| formula | symmetry | case | functional | N adsorption energy (r2SCAN) [eV] |
|---|---|---|---|---|
| Y2Zn3Ge | Pmc21 | (011) surface | r²SCAN | -1.58 |